Calculated properties

compound  space group  theory  density [g/cm³]  mean distance to the nearest neighbour [Å]  lattice constant a [Å]  lattice constant c [Å]  mean distance from the Co site to its 12 nearest neighbours [Å]
Co2Cu4Al intermetallic  R3m, no. 160  DFT (PBEsol)  8.259  2.481  2.555  42.56  2.503